DFT results

interstitially P-doped Σ3 (111)[1-10] symmetric tilt GB in bcc W, 0.17 nm² of boundary per P atom, tensile test along the boundary normal at T = 0 K, in-plane lattice constants held fixed, 30-site bicrystal, shortest in-plane dimension 4.5 Å, boundary separation 14 Å
functional: RPBE
remark: not checked against measurements; the boundary with P rearranged before its highest stress
change in the ideal tensile strength from the clean boundary's: -44.3 %

interstitial H at the Σ3 (111)[1-10] symmetric tilt grain boundary in bcc Mo, one H atom per 0.17 nm² of boundary, pulled along its normal at 0 K with the lateral lattice held, 30-site bicrystal 4.5 Å across at its narrowest with boundaries 14 Å apart
functional: RPBE
remark: not checked against measurements
change in the ideal tensile strength from the clean boundary's: -12.0 %

fcc Cu bicrystal with substitutional Pb at its Σ5 (210)[001] symmetric tilt boundary, 0.14 nm² of boundary per Pb atom, tensile test along the boundary normal at T = 0 K, in-plane lattice constants held fixed, 30-site bicrystal, shortest in-plane dimension 3.6 Å, boundary separation 12 Å
functional: DFT (PBEsol)
remark: not checked against measurements
change in the ideal tensile strength from the clean boundary's: -51.1 %

Pb substituting for Al at the Σ5 (210)[001] symmetric tilt grain boundary in fcc Al, one Pb atom per 0.18 nm² of boundary, pulled along its normal at 0 K with the lateral lattice held, 32-site bicrystal 4.0 Å across at its narrowest with boundaries 15 Å apart
functional: DFT (PBEsol)
remark: not checked against measurements
change in the ideal tensile strength from the clean boundary's: -41.3 %